First-principles data

At the rev-vdW-DF2 level, Mo(HCl)(NH)Cl2 on Mo/N-terminated β-Mo2N(001) (remark: some starts fell apart, so it may be short-lived) shows a Mo-N bond length of the adsorbed species of 2.02 Å and a N-H bond length of the adsorbed species of 1.03 Å.